First-principles data

[r2SCAN] Sc5SiSe4 in I4/m, neutral Se vacancy: change in total cell magnetization due to one vacancy = 0.00 μ_B